{"compound": "electron-impact fragmentation of GeH(OH) gas into the positive ion GeH⁺ and the negative ion OH⁻", "method": "B2GP-PLYP-D3(BJ)//ωB97X-D3(BJ)", "remark": "not checked against measurements", "0 K thermochemical threshold energy [eV]": 10.27}
{"compound": "gas-phase dissociative ionization e⁻ + SeH(OMe) → Se(OMe)⁺ + H + 2 e⁻", "method": "r²SCAN-D4//ωB97X-D3(BJ)", "remark": "not checked against measurements", "0 K thermochemical threshold energy [eV]": 11.54}